Simulation summary

LDA run on FeAl₂ in P4/mmm finished: DOS near EF (about ±0.4 eV) = 0.643 states/eV per atom, spin polarization near the Fermi level = -32.14 %, largest atomic spin magnetic moment = 0.650 Bohr magnetons